formula	case	functional	remark	adsorption energy difference from the bare surface (positive if weaker) [eV]
PF3 adsorbed on Mo(110) precovered with 6.8 O per nm²	1.75 nm² cell	r2SCAN+rVV10//rev-vdW-DF2	the same calculation in rev-vdW-DF2 missed its lab check on clean surfaces; the clean surface's cell may differ in width	0.13
incoming H atom adsorbed on Ru(0001) with 3.8 CO per nm² already on the surface	1.59 nm² surface supercell	optB88-vdW//rev-vdW-DF2	the same calculation in rev-vdW-DF2 missed its lab check on clean surfaces; the clean surface's cell may differ in width	0.06
HCOOH adsorbed on Rh(211) precovered with 1.7 hfac per nm²	1.78 nm² cell, hfac: hexafluoroacetylacetonate	optB88-vdW//rev-vdW-DF2	the same calculation in rev-vdW-DF2 missed its lab check on clean surfaces; the search may have missed a lower arrangement of the layer; the clean surface's cell may differ in width	-0.21
atomic H adsorbed on Ir(111) precovered with 1.9 (MeCp) per nm²	1.61 nm² surface supercell	RPBE//rev-vdW-DF2	the same calculation in rev-vdW-DF2 missed its lab check on clean surfaces; the clean surface's cell may differ in width	0.08
cyclo[CCHCHCHCH] adsorbed on Si-terminated CoSi2(111) precovered with 2.0 Co(Cp) per nm²	1.49 nm² cell	rev-vdW-DF2	this method missed its lab check on clean surfaces; the clean surface's cell may differ in width	0.11
adsorbed SiHCl$_2$ on tetragonal MoSi$_2$(112) (Si termination, Si precoverage 16.9 nm⁻²)	1.24 nm² surface supercell	RPBE//rev-vdW-DF2	the same calculation in rev-vdW-DF2 missed its lab check on clean surfaces; the surface itself rearranges; the layer rearranges into a lower form than its reference; an adsorbed state may be short-lived; the layer has a lower arrangement that the search missed	0.15
atomic Al adsorbed on Al/Ni-terminated NiAl(110) precovered with 12.2 Al per nm²	1.64 nm² surface supercell	rev-vdW-DF2	this method missed its lab check on clean surfaces; the surface itself rearranges; the clean surface's cell may differ in width	-0.47
Al(CH$_3$)$_3$F adsorbed on F-precovered (16.7 nm⁻²) Al-terminated RuAl(100)	1.07 nm² surface supercell	rev-vdW-DF2	this method missed its lab check on clean surfaces; the surface itself rearranges; an adsorbed state may be short-lived; the search may have missed a lower arrangement of the layer; it binds differently on the clean surface	2.61
SiHCl$_3$ adsorbed on the O-precovered (7.7 nm⁻²), Co/Si-terminated CoSi(100) surface	1.17 nm² surface supercell	rev-vdW-DF2	this method missed its lab check on clean surfaces; the surface itself rearranges; the layer rearranges into a lower form than its reference; an adsorbed state may be short-lived; it may split as it lands; a pose with a barely broken bond is lower; the layer has a lower arrangement that the search missed; it binds differently on the clean surface	0.35
AlH(CH3)2 adsorbed on Al-terminated θ-CuAl2(001) precovered with 2.2 acac per nm²	1.83 nm² cell, acac: acetylacetonate	rev-vdW-DF2	this method missed its lab check on clean surfaces; the surface itself rearranges; the layer rearranges into a lower form than its reference; the clean surface's cell may differ in width	0.11
N(CH$_3$)$_2$ adsorbed on silicon-terminated C54-TiSi$_2$(111) after deposition of 8.8 at./nm² of silicon	1.82 nm² surface supercell	r2SCAN+rVV10//rev-vdW-DF2	the same calculation in rev-vdW-DF2 missed its lab check on clean surfaces; the surface itself rearranges; the search may have missed a lower arrangement of the layer; the clean surface's cell may differ in width	-0.01
H$_2$ adsorbed on the H-precovered (5.2 nm⁻²), Ni/Si-terminated NiSi(111) surface	1.16 nm² surface supercell	RPBE//rev-vdW-DF2	the same calculation in rev-vdW-DF2 missed its lab check on clean surfaces; the search may have missed a lower arrangement of the layer; it binds differently on the clean surface	0.11